r2SCAN+rVV10 predicts that HgAuTe2 (P21/c) has a shear modulus of 19 GPa and a Young's modulus of 49 GPa.
r²SCAN gives GaAlO3 (Pna21) a shear modulus of 91 GPa and a Young's modulus of 240 GPa.
r²SCAN gives Ta4Nb2Fe7H3 (R32) a shear modulus of 86 GPa and a Young's modulus of 221 GPa.
GGA-PBEsol predicts that Ti4GaB6 (Cmmm) has a shear modulus of 192.6 GPa and a Young's modulus of 448 GPa.
r2SCAN+U+rVV10 predicts that Li7MgMn6Se7Br7 (P3) has a shear modulus of 10 GPa and a Young's modulus of 27 GPa.
r²SCAN gives CoIrBe2 (Fm-3m) a shear modulus of 114 GPa and a Young's modulus of 289 GPa.
r2SCAN+U gives KCuCl3 (Pnma) a shear modulus of 10 GPa and a Young's modulus of 26 GPa.
r²SCAN gives CoPt4Be3 (P4/mmm) a shear modulus of 104 GPa and a Young's modulus of 270 GPa.
r²SCAN gives Y2ThFeC3 (P4/mmm) a shear modulus of 62 GPa and a Young's modulus of 159 GPa.
r²SCAN gives CoPd7Ga4 (Pm) a shear modulus of 53 GPa and a Young's modulus of 143 GPa.
r2SCAN+U gives CsSrFe3O6 (Pca21) a shear modulus of 23 GPa and a Young's modulus of 61 GPa.
r²SCAN predicts that FeF4 (I41/amd) has a shear modulus of 39 GPa and a Young's modulus of 97 GPa.
r2SCAN+U predicts that NdMn3V4O12 (Im-3) has a shear modulus of 98 GPa and a Young's modulus of 256 GPa.
r2SCAN+U predicts that Cu2MnIn2V4O16 (C2/m) has a shear modulus of 45 GPa and a Young's modulus of 120 GPa.
GGA-PBEsol predicts that YTaVFe3 (R3m) has a shear modulus of 54 GPa and a Young's modulus of 147 GPa.
r2SCAN+rVV10 predicts that Y6As5S (P3112) has a shear modulus of 60 GPa and a Young's modulus of 147 GPa.
r2SCAN+rVV10 gives Cs3Sb2Br6Cl3 (P-3m1) a shear modulus of 9 GPa and a Young's modulus of 23 GPa.
r2SCAN+rVV10 gives SiO2 (R-3) a shear modulus of 14 GPa and a Young's modulus of 30 GPa. In the lab, SiO2 (amorphous, fused quartz) shows a Young's modulus of 70 GPa. In the lab, SiO2 (quartz, P3121) shows a shear modulus of 29.47 GPa (single crystal, for shear mode of quartz microbalance plate, not isotropic average).
r²SCAN gives Sc2Co3Si5 (C2/c) a shear modulus of 90 GPa and a Young's modulus of 229 GPa.
r²SCAN predicts that tetragonal Nb5Ge3 has a shear modulus of 102 GPa and a Young's modulus of 260 GPa.
r²SCAN predicts that BeBH4 (C2/m) has a shear modulus of 7 GPa and a Young's modulus of 17 GPa.
r²SCAN predicts that LiMnNi4Ga2 (Pmmm) has a shear modulus of 50 GPa and a Young's modulus of 135 GPa.
r²SCAN gives half-Heusler FeNiSb a shear modulus of 49 GPa and a Young's modulus of 129 GPa.
GGA-PBEsol predicts that MnNb6O4 (P4/mmm) has a shear modulus of 100 GPa and a Young's modulus of 261 GPa.